quartz-type GeO2, complex formed by oxygen-site nitrogen and a hydrogen interstitial defect (N_O–H_i), charge +1, spin 1/2, about C1 symmetry, nucleus: H with 1 N at 1.04 Å, part of the defect, 1.04 Å from the atom with the most spin by PBEsol on HSE06 geometries → ¹H isotropic hyperfine coupling constant -43.3 MHz, ¹H anisotropic hyperfine constant b (A∥ = a + 2b) 25.2 MHz, local spin population from Voronoi analysis 0.043 electrons
bixbyite O3Y2, complex formed by yttrium-site germanium and a hydrogen interstitial defect (Ge_Y–H_i), charge -1, spin 1/2, on the Y site with 6 O at a mean 2.28 Å, about C1 symmetry, nucleus: H with 1 O at 0.99 Å and 2 Y at 2.65 to 2.75 Å, part of the defect, 2.24 Å from the atom with the most spin by r2SCAN on HSE06 geometries (remark: this charge is never the stable one) → ¹H isotropic hyperfine coupling constant -0.04 MHz, ¹H anisotropic hyperfine constant b (A∥ = a + 2b) 17.7 MHz, local spin population from Voronoi analysis 0.144 electrons
hexagonal BN, complex formed by boron-site magnesium and a hydrogen interstitial defect (Mg_B–H_i), at the measured lattice, charge +1, spin 1/2, about C1 symmetry, nucleus: H with 1 N at 1.02 Å and 1 Mg at 2.12 Å, part of the defect, 2.28 Å from the atom with the most spin by HSE06 → ¹H isotropic hyperfine coupling constant 2.31 MHz, ¹H anisotropic hyperfine constant b (A∥ = a + 2b) 4.46 MHz, local spin population from Voronoi analysis 0.009 electrons, PAW-sphere p spin population of the atom -0.001 electrons
wurtzite AlN (P63mc), Ga on Al's site next to interstitial H, charge 0, spin 1/2, about Cs symmetry, nucleus: H with 3 Al at 1.97 Å and 3 N at 2.11 to 2.12 Å, part of the defect and with the most spin by PBEsol on HSE06 geometries (remark: this charge is never the stable one) → ¹H isotropic hyperfine coupling constant 1007 MHz, ¹H anisotropic hyperfine constant b (A∥ = a + 2b) -0.26 MHz, local spin population from Voronoi analysis 0.489 electrons
HfO2 (Pca2_1, no. 29), complex formed by hafnium-site lanthanum and a hydrogen interstitial defect (La_Hf–H_i), charge +1, spin 1/2, about C1 symmetry, nucleus: H with 1 O at 0.97 Å, 2 Hf at 2.40 to 2.43 Å and 1 La at 2.87 Å, part of the defect, 3.94 Å from the atom with the most spin by HSE06 (remark: a lower, rearranged state exists; the electron may be partly the host's own) → ¹H isotropic hyperfine coupling constant -0.23 MHz, ¹H anisotropic hyperfine constant b (A∥ = a + 2b) 0.88 MHz, local spin population from Voronoi analysis 0.000 electrons